DFT results

[r2SCAN+rVV10] tetragonal Ga2SiSe (space group I-42d, No. 122), (110) slab, thickness t = 6.0 Å: calculated direct band gap = 0.501 eV
[TASK] ScBiSe3 (space group P21/m): calculated direct band gap = 1.875 eV